According to PBEsol, GaCd₂CuTe₄ (space group Pmn2₁, No. 31) has a photon energy at which the absorption coefficient reaches 10 μm⁻¹ of 1.724 eV, a power reflection coefficient at 589 nm of 34.16 %, a n at 589 nm of 3.645, a n at 193 nm of 1.276 and an extinction coefficient at 193 nm of 2.172.

At the TASK level, cinnabar-type HgSe (space group P3221) (+2.4% shear strain between [11-20] and [1-100]) shows a photon energy at which the absorption coefficient reaches 10 μm⁻¹ of 2.664 eV, a power reflection coefficient at 589 nm of 28.94 %, a n at 589 nm of 3.325, an extinction coefficient at 589 nm of 0.097, a n at 193 nm of 1.069 and an extinction coefficient at 193 nm of 1.384. Experiment gives unstrained HgSe (F-43m) a refractive index of 3.46 (at 589 nm).

According to r2SCAN+D3(BJ), oxygen (space group P4₂/mnm, No. 136) (at a pressure of 8 GPa) has a photon energy at which the absorption coefficient reaches 10 μm⁻¹ of 5.835 eV, a power reflection coefficient at 589 nm of 5.122 %, a n at 589 nm of 1.585, an extinction coefficient at 589 nm of 0.000, a n at 193 nm of 1.849 and an extinction coefficient at 193 nm of 0.597. In the lab, O2 (solid) at ambient pressure shows a refractive index of 1.25 (4 K).

At the M06-SX level, chalcostibite copper antimony disulfide (space group Pnma, No. 62) shows a photon energy at which the absorption coefficient reaches 10 μm⁻¹ of 2.609 eV, a power reflection coefficient at 589 nm of 33.48 %, a n at 589 nm of 3.747, an extinction coefficient at 589 nm of 0.006, a n at 193 nm of 2.232 and an extinction coefficient at 193 nm of 1.796.

At the HSE06 level, chalcopyrite magnesium silicon arsenide (space group I-42d, No. 122) ((100) biaxial strain, ε∥ = -4.5%, ε⊥ = 0) shows a photon energy at which the absorption coefficient reaches 10 μm⁻¹ of 3.225 eV, a power reflection coefficient at 589 nm of 26.20 %, a n at 589 nm of 3.097, an extinction coefficient at 589 nm of 0.001, a n at 193 nm of 2.044 and an extinction coefficient at 193 nm of 2.625.

At the HSE06 level, Ba₂SbAsO₆ (space group Cm, No. 8) shows a photon energy at which the absorption coefficient reaches 10 μm⁻¹ of 2.377 eV, a power reflection coefficient at 589 nm of 18.46 %, a n at 589 nm of 2.402, an extinction coefficient at 589 nm of 0.459, a n at 193 nm of 2.098 and an extinction coefficient at 193 nm of 0.504.

According to r2SCAN+D3(BJ), InBiSb2S3Te3 (space group Pm) (remark: doubtful) has a photon energy at which the absorption coefficient reaches 10 μm⁻¹ of 1.271 eV.

According to SOGGA11-X, Be₇HgS₆Se₂ (space group P3m1, No. 156) has a photon energy at which the absorption coefficient reaches 10 μm⁻¹ of 6.010 eV, a power reflection coefficient at 589 nm of 13.84 %, a n at 589 nm of 2.185, an extinction coefficient at 589 nm of 0.000, a n at 193 nm of 2.719 and an extinction coefficient at 193 nm of 0.226.

According to PBEsol, In₂BiLaO₆ (space group Pmn2₁, No. 31) (-1% equibiaxial strain in (010)) has a photon energy at which the absorption coefficient reaches 10 μm⁻¹ of 3.352 eV, a power reflection coefficient at 589 nm of 19.50 %, a n at 589 nm of 2.581, an extinction coefficient at 589 nm of 0.000, a n at 193 nm of 2.016 and an extinction coefficient at 193 nm of 1.475.

According to r²SCAN, ordered Hf₀.₅Zr₀.₅SiC₂ (space group P3m1, No. 156) has a photon energy at which the absorption coefficient reaches 10 μm⁻¹ of 1.249 eV, a power reflection coefficient at 589 nm of 26.84 %, a n at 589 nm of 2.793, an extinction coefficient at 589 nm of 0.940, a n at 193 nm of 2.682 and an extinction coefficient at 193 nm of 2.099.

At the r²SCAN level, Hf₂PbSrO₆ (space group Pmma, No. 51) (Pmma ordering, 67% unlike pairs) (remark: doubtful) shows a photon energy at which the absorption coefficient reaches 10 μm⁻¹ of 4.487 eV.

At the HSE06 level, kesterite CdCu2GeSe4 (space group I-4) (on the lattice of MgCu2GeSe4) shows a photon energy at which the absorption coefficient reaches 10 μm⁻¹ of 2.163 eV, a power reflection coefficient at 589 nm of 27.45 %, a n at 589 nm of 3.143, an extinction coefficient at 589 nm of 0.405, a n at 193 nm of 2.544 and an extinction coefficient at 193 nm of 1.578.

At the SCAN0 level, barium metasilicate (space group P2₁2₁2₁, No. 19) (-2.4% equibiaxial strain in (001)) shows a photon energy at which the absorption coefficient reaches 10 μm⁻¹ of 8.530 eV, a power reflection coefficient at 589 nm of 5.834 %, a n at 589 nm of 1.637, an extinction coefficient at 589 nm of 0.000, a n at 193 nm of 1.779 and an extinction coefficient at 193 nm of 0.000. In experiments on unstrained BaSiO3 (P212121), the refractive index is 1.67.

At the MN12-L level, strontium metatantalate (space group P4/mmm, No. 123) shows a photon energy at which the absorption coefficient reaches 10 μm⁻¹ of 4.217 eV, a power reflection coefficient at 589 nm of 13.77 %, a n at 589 nm of 2.180, an extinction coefficient at 589 nm of 0.000, a n at 193 nm of 2.340 and an extinction coefficient at 193 nm of 1.288.

At the r²SCAN level, NaLiTiTeO6 (space group R3) shows a photon energy at which the absorption coefficient reaches 10 μm⁻¹ of 3.969 eV, a power reflection coefficient at 589 nm of 11.86 %, a n at 589 nm of 2.050, an extinction coefficient at 589 nm of 0.000, a n at 193 nm of 2.381 and an extinction coefficient at 193 nm of 0.622.

At the rSCAN level, YbBO3 (space group R-3c) shows a photon energy at which the absorption coefficient reaches 10 μm⁻¹ of 7.160 eV, a power reflection coefficient at 589 nm of 8.128 %, a n at 589 nm of 1.798, an extinction coefficient at 589 nm of 0.000, a n at 193 nm of 2.167 and an extinction coefficient at 193 nm of 0.015. Measurements on YbBO3 (phase not stated) find a refractive index of 1.822 (at 589 nm, greatest principal value).

According to r²SCAN, Be₂Si₂BiAs₃ (space group C2, No. 5) has a photon energy at which the absorption coefficient reaches 10 μm⁻¹ of 2.236 eV, a power reflection coefficient at 589 nm of 38.76 %, a n at 589 nm of 4.280, an extinction coefficient at 589 nm of 0.272, a n at 193 nm of 1.419 and an extinction coefficient at 193 nm of 2.680.

According to r²SCAN, Sc2In2As3F3 (space group C2) (on the lattice of Sc2In2P3F3) has a photon energy at which the absorption coefficient reaches 10 μm⁻¹ of 1.603 eV, a power reflection coefficient at 589 nm of 37.56 %, a n at 589 nm of 3.678, an extinction coefficient at 589 nm of 1.296, a n at 193 nm of 1.331 and an extinction coefficient at 193 nm of 1.560.

According to r²SCAN, CdNaF₃ (space group R3c, No. 161) has a photon energy at which the absorption coefficient reaches 10 μm⁻¹ of 5.613 eV, a power reflection coefficient at 589 nm of 3.433 %, a n at 589 nm of 1.455, an extinction coefficient at 589 nm of 0.000, a n at 193 nm of 1.616 and an extinction coefficient at 193 nm of 0.261.

According to SCAN, K2PdF3Cl (space group Amm2) has a photon energy at which the absorption coefficient reaches 10 μm⁻¹ of 4.705 eV, a power reflection coefficient at 589 nm of 7.367 %, a n at 589 nm of 1.745, an extinction coefficient at 589 nm of 0.010, a n at 193 nm of 1.505 and an extinction coefficient at 193 nm of 1.049.

According to HSE06, HfZnN₂ (space group I4₁/amd, No. 141) has a photon energy at which the absorption coefficient reaches 10 μm⁻¹ of 3.913 eV, a power reflection coefficient at 589 nm of 23.64 %, a n at 589 nm of 2.892, an extinction coefficient at 589 nm of 0.000, a n at 193 nm of 2.393 and an extinction coefficient at 193 nm of 2.006.

At the TASK level, Sb₂SO₆ (space group Ccce, No. 68) shows a photon energy at which the absorption coefficient reaches 10 μm⁻¹ of 4.043 eV, a power reflection coefficient at 589 nm of 14.14 %, a n at 589 nm of 2.205, an extinction coefficient at 589 nm of 0.000, a n at 193 nm of 2.440 and an extinction coefficient at 193 nm of 1.200.

At the PBEsol level, SiC₂N₄ (space group Pn-3m, No. 224) (+3.6% equibiaxial strain in (111)) shows a photon energy at which the absorption coefficient reaches 10 μm⁻¹ of 4.278 eV, a power reflection coefficient at 589 nm of 8.270 %, a n at 589 nm of 1.807, an extinction coefficient at 589 nm of 0.000, a n at 193 nm of 1.225 and an extinction coefficient at 193 nm of 1.155.

According to HSEsol, ZnTlI₃ (space group C2/m, No. 12) has a photon energy at which the absorption coefficient reaches 10 μm⁻¹ of 3.887 eV, a power reflection coefficient at 589 nm of 15.91 %, a n at 589 nm of 2.327, an extinction coefficient at 589 nm of 0.000, a n at 193 nm of 1.645 and an extinction coefficient at 193 nm of 1.536.